First-principles data

| formula | space group | method | remark | energy of mixing from Ti3Sn and Ti3Pb in the Cmcm structure [meV/atom] |
|---|---|---|---|---|
| Ti6SnPb | Amm2 | LDA | doubtful: it includes the strain energy of another functional's geometry | 1.517 |